| crystal | space group | system | method | remark | result |
|---|---|---|---|---|---|
| β′-MoO3 | P21/c | - | r²SCAN+U+rVV10 | - | modulus of rigidity (G) 30 GPa; Young modulus 75 GPa |
| AlVO3 | R-3 | - | r²SCAN+rVV10 | the magnetic order is undecided | magnetic moment 0.0 Bohr magnetons per atom |
| (111) double perovskite Ba2NiWO6 surface | - | atoms: as cut | r²SCAN+rVV10 | - | semi-local DFT ionization potential (IP) 3.93 eV; E_vac − E_CBM (semilocal DFT) 0.89 eV |
| Fe3Al2Si3 | P-1 | (10-2) surface, no spin | r²SCAN+rVV10 | - | γ_surf 2.4 J/m² |
| ScHfSb | P4/nmm | - | r²SCAN+rVV10 | - | mean energy for a set of vacant lattice sites 1.87 eV |
| PdAl3 | P21/m | (120) surface | r2SCAN | - | work function 4.3 eV |
| (110) Hf4CN surface | I41md | - | r2SCAN | - | γ_surf 2.6 J/m² |
| Co14Ni | P42/mnm | carbon interstitial (C_i) | r2SCAN | - | binding energy of a single interstitial C atom -1.59 eV; lattice volume expansion due to a single carbon interstitial 6.2 Å^3; change in total cell magnetisation on addition of one carbon atom -1.16 Bohr magnetons |